thorium vanadium boride ThVB$_{4}$ (space group Cmmm)
functional: DFT-r2SCAN
formation energy: -0.7 eV per atom